1. As₃Pd₃Sr₂ (Cmcm): DFT-r2SCAN formation enthalpy -0.76 eV per atom
2. (100) PrRh₂Zn₄ surface (P4₂/mnm): DFT-r2SCAN surface energy γ 1.24 J/m²
3. (311) spinel nickel orthogermanate surface: DFT-r2SCAN surface energy γ 1.78 J/m²
4. IrLa₁₆Si₁₁ (P4̄): DFT-r2SCAN theoretical density 5.60 g/cm³, decomposition energy (negative if stable) 19 meV atom⁻¹, energy of cohesion 5.08 eV per atom, electronic density of states at the Fermi level N(E_F) 0.24 per eV per atom
5. (114) Au₃Pd₄Zn surface (I4/mmm): RPBE RPBE adsorption energy of H -0.28 eV
6. zinc aluminum telluride (ZnAl₂Te₄) (I4̄): derived from HSE06, and from the study of doping limits (r2SCAN+rVV10, against HSE06's band edges) separation of the n-type and p-type Fermi-level pinning energies 1.37 eV
7. CoFeV₂Zr₂ (C2/m): DFT-r2SCAN net spin moment 0.00 Bohr magnetons per atom
8. In₃Mg₂Sc (Cmmm): DFT-r2SCAN formation enthalpy -0.33 eV per atom
9. Rb2Au12Sn7 (P-3): DFT-r2SCAN COOH adsorption energy minus HCOO adsorption energy with the r2SCAN meta-GGA functional 0.809 eV
10. NaLi3SiO4 (I4/m): DD-r2SCANH smallest vertical gap relative to the band gap E_g, both from DD-r2SCANH 0.12 eV
11. (111̄) Al₈In₃Sb₁₂W surface (P1): r2SCAN+rVV10 (remark: may be polar) surface energy γ 0.67 J/m²
12. Li3Ni4Ge2 (P-3m1), compare: mixture: PBEsol against the same mixture relaxed again formation energy with respect to competing phases (PBEsol) 12 meV atom⁻¹
13. GeYZn (P6₃/mmc): revTPSS theoretical density 6.41 g/cm³, electronic density of states at the Fermi level N(E_F) 0.20 per eV per atom
14. Ag7ZnCr8Hf8S32 (Fmm2), (001) surface: DFT-r2SCAN surface energy γ 0.62 J/m²
15. Li₇O₁₆W₅ (Cm): DFT-HSE06 calculated E_g (direct) 1.08 eV
16. trimagnesium diphosphide (Mg₃P₂) (Ia3̄): r2SCAN+rVV10 theoretical density 2.08 g/cm³, decomposition energy (negative if stable) -207 meV atom⁻¹, energy of cohesion 3.32 eV per atom [experiment: density 2.06 g/cm³ (anti-Mn2O3 type, 298 K)]
17. BaSiN2 (Cmce), (010) surface: the study of adsorption in HSE06+D4 (starting from r2SCAN's structures) energy change on oxygen adsorption using the HSE06 hybrid functional with Grimme's D4 dispersion 1.21 eV, energy change on sulfur adsorption using the HSE06 hybrid functional with Grimme's D4 dispersion -0.87 eV, E_ads(O) − E_ads(S) (HSE06+D4) 2.076 eV
18. As₄Ba₄Se₁₁ (Pnnm): r2SCAN+rVV10 theoretical density 5.21 g/cm³, decomposition energy (negative if stable) 12 meV atom⁻¹, energy of cohesion 3.82 eV per atom
19. LiPt7 (Fm-3m), (110) surface: DFT-r2SCAN work function φ 5.04 eV
20. (110) Hf₃Si₄Zr₂ surface (P2₁/c): DFT-r2SCAN surface energy γ 2.10 J/m²
21. (110) Ba₅Pd₃ surface (C2/m): DFT-r2SCAN surface energy γ 0.41 J/m²
22. CaLaN₄ (C2): r2SCAN+rVV10 formation enthalpy -0.90 eV per atom
23. AsMnZn (P2₁/m): DFT-r2SCAN G 39 GPa, Young's modulus (Y) 99 GPa
24. lanthanum digermanide (LaGe₂) (Cmmm), (111) facet: DFT-r2SCAN (remark: on the first side of (111), with the saddle 0.34 eV below the gas) H₂O dissociation barrier starting from the gas-phase molecule at the r2SCAN level 0.00 eV